Calculated properties

According to r2SCAN+rVV10, initially bare amorphous HfO2, after adsorbing 0.8 HF per nm² (1.20 nm² cell) (remark: one patch of a glass that a learned potential made) has a mean QTAIM (Bader) atomic charge in the starting surface, surface O subsequently bonded to 1 added H of -1.26 e, a mean Bader charge of surface O bonded to 1 added H, after modification of -1.30 e, an average backbond length to Hf before the modification for surface O bound to 1 of the added H (intact backbonds only) of 1.986 Å and a d_bb(O–Hf), mean over intact back bonds, after modification, surface O bonded to 1 added H of 2.177 Å.